Computed values

formula, space group, case, method, remark, indium-115 isotropic HFC constant [MHz], ¹¹⁵In dipolar hyperfine coupling T (A∥ = A_iso + 2T) [MHz]
bixbyite In2O3, Ia-3, "Ag on In's site, charge +1, spin 1/2, on the In site with 6 O at a mean 2.18 Å, about Ci symmetry, nucleus: In with 6 O at 2.13 to 2.28 Å, 3.37 Å from the atom with the most spin, mean of 2 alike", PBEsol on HSE06 geometries, the isotropic part lacks core polarization, -52.1, -0.56
ZB indium monophosphide, -, "cadmium-cadmium pair (Cd_In–Cd_In), charge -1, spin 1/2, about C2v symmetry, nucleus: In with 4 P at 2.55 to 2.57 Å, 6.4 Å from the atom with the most spin, mean of 2 alike", HSE06 hybrid DFT, "probably depends on the cell's size; rough, as it's sensitive to the k-mesh; the isotropic part lacks core polarization", -36.3, 6.32